HSE06+D3(BJ) predicts that LaAt3 (Cmcm) has a lowest q = 0 optical phonon frequency ν_opt (minus sign if imaginary) of 38.94 cm⁻¹.